In₂O₃ with an amorphous structure, In atom (bonded to 5 O; 3.94 Å from the defect) at an O vacancy holding one H (charge +1; as H on metal; the missing O was bonded to 3 In; nearest metals In at 2.2 Å, In at 2.2 Å, In at 2.3 Å, In at 3.8 Å and In at 3.8 Å) / DFT-r2SCAN (remark: such values missed their lab check, which had only other elements; a learned potential made the glass) / ¹¹⁵In C_Q -213 MHz / η (EFG) 0.43
amorphous InGaZnO4 of low density (5.24 g/cm³), In atom (bonded to 6 O; 2.94 Å from the defect) at an O vacancy holding one H (charge -1; as H on metal; the missing O was bonded to 2 Ga and 1 Zn; nearest metals Zn at 1.5 Å, Ga at 1.7 Å, Ga at 2.1 Å, In at 3.3 Å and In at 3.8 Å) / DFT-r2SCAN (remark: such values missed their lab check, which had only other elements; a learned potential made the glass; metals trap two of the electrons, and in HSE06 such forms are almost never as stable as charge +1) / ¹¹⁵In C_Q -257 MHz / η (EFG) 0.70
amorphous InGaZnO_x (In/Ga/Zn molar ratio 2/1/1), In atom (bonded to 6 O; 3.98 Å from the defect) at an O vacancy holding one H (charge -1; as H on metal; the missing O was bonded to 2 Ga and 1 Zn; nearest metals Ga at 1.7 Å, Ga at 1.9 Å, Zn at 2.4 Å, Ga at 2.6 Å and Ga at 3.7 Å) / DFT-r2SCAN (remark: such values missed their lab check, which had only other elements; a learned potential made the glass; the structure isn't a minimum in HSE06; metals trap two of the electrons, and in HSE06 such forms are almost never as stable as charge +1) / ¹¹⁵In C_Q -127 MHz / η (EFG) 0.38
amorphous InGaZnO_x (In/Ga/Zn molar ratio 4/2/3), In atom (bonded to 5 O; 3.22 Å from the defect) at interstitial H (charge +1; as a hydroxyl; nearest metals In at 2.6 Å, In at 2.7 Å, Zn at 2.9 Å, In at 3.2 Å and In at 3.3 Å) / DFT-r2SCAN (remark: such values missed their lab check, which had only other elements; a learned potential made the glass) / ¹¹⁵In C_Q 276 MHz / η (EFG) 0.65
amorphous In-Ga-Zn oxide (In:Ga:Zn = 2:1:2), In atom (bonded to 5 O at 2.04 to 2.37 Å), defect-free, quenched sample 4 / DFT-r2SCAN (remark: such values missed their lab check, which had only other elements; a learned potential made the glass) / ¹¹⁵In C_Q -126 MHz / η (EFG) 0.30
amorphous InGaZnO_x (In/Ga/Zn molar ratio 1/1/2), In atom (bonded to 6 O; 3.69 Å from the defect) at an O vacancy (charge 0; the missing O was bonded to 1 In, 1 Ga and 2 Zn; nearest metals In at 1.5 Å, Zn at 2.2 Å, Zn at 2.3 Å, Ga at 2.7 Å and Zn at 3.5 Å) / DFT-r2SCAN (remark: such values missed their lab check, which had only other elements; a learned potential made the glass) / ¹¹⁵In C_Q 235 MHz / η (EFG) 0.52
amorphous In-Ga oxide (In:Ga = 3:1), In atom (with a share of the trapped electrons; neighbours O at 2.07, 2.09 and 2.20 Å; nearest metal In at 2.71 Å; 3.1 Å from the defect) at an O vacancy holding one H (charge -1; as H on metal; the missing O was bonded to 3 In and 1 Ga; nearest metals In at 2.0 Å, Ga at 2.1 Å, In at 2.5 Å, In at 3.3 Å and In at 3.6 Å) / DFT-r2SCAN (remark: such values missed their lab check, which had only other elements; a learned potential made the glass; it may ionize in a larger cell; metals trap two of the electrons, and in HSE06 such forms are almost never as stable as charge +1; includes a lasting rearrangement of the glass) / ¹¹⁵In C_Q 277 MHz / η (EFG) 0.17
amorphous In-Ga-Zn oxide (In:Ga:Zn = 10:1:1), In atom (bonded to 6 O at 2.14 to 2.43 Å), defect-free, quenched sample 2 / DFT-r2SCAN (remark: such values missed their lab check, which had only other elements; a learned potential made the glass; the sign means little, as η is near 1) / ¹¹⁵In C_Q 187 MHz / η (EFG) 0.92